Calculated properties

compound; system; method; remark; 0 K thermochemical threshold energy [eV]
dissociative electron attachment to gas-phase CH3CHF2 yielding H⁻ and CH3CF2; parent molecule: 1,1-difluoroethane; CCSD(T)//ωB97X-D3(BJ); not checked against measurements; 3.57